According to PBEsol on HSE06 geometries, the V_Ga–Ge_Ga center in gallium nitride (charge +1, spin 3/2, about C1 symmetry, nucleus: Ga with 4 N at 1.92 to 1.97 Å, 5.18 Å from the atom with the most spin) (remark: the ground state is unsure) has a nuclear quadrupole coupling constant (NQCC) of gallium-69 of -10.8 MHz and a spin-up minus spin-down electron count in the atom's Voronoi cell of -0.002 electrons.

According to HSE06, F on O's site next to N on O's site in beta-Ga2O3 in C2/m (charge +1, spin 1/2, on the O site with 3 Ga at a mean 1.91 Å and the O site with 3 Ga at a mean 1.87 Å, about C1 symmetry, nucleus: Ga with 3 O at 1.83 to 1.86 Å and 1 N at 1.90 Å, 1.9 Å from the atom with the most spin) has a nuclear quadrupole coupling constant (NQCC) of gallium-69 of 13.8 MHz, a ηQ of 0.16, a spin-up minus spin-down electron count in the atom's Voronoi cell of -0.002 electrons, a Ns↑ − Ns↓ in the atom's PAW sphere of -0.007 electrons, a p contribution to the site's PAW-sphere spin magnetisation of -0.010 electrons and a Nd↑ − Nd↓ in the atom's PAW sphere of 0.009 electrons.

According to PBEsol on HSE06 geometries, the V_Zn–Mg_Zn center in IGZO in P2/m (Ga and Zn ordered in rows, charge -1, spin 1/2, about C1 symmetry, nucleus: Ga with 4 O at 1.82 to 1.89 Å, 2.39 Å from the atom with the most spin) (remark: this charge is never the stable one) has a nuclear quadrupole coupling constant (NQCC) of gallium-69 of -17.7 MHz and a spin-up minus spin-down electron count in the atom's Voronoi cell of -0.003 electrons.